Computed values

compound; system; method; remark; distance from the Ir atom to its nearest neighbour, P (charge -2) [Å]; displacement of the Ir atom from the lattice site (charge -2) [Å]
GaP (gallium(III) phosphide); point defect Ir_Ga; DFT-r2SCAN; this charge state isn't settled; 2.28; 0.17